half-Heusler TiNiSi / DFT (PBEsol) / bulk modulus: 171 GPa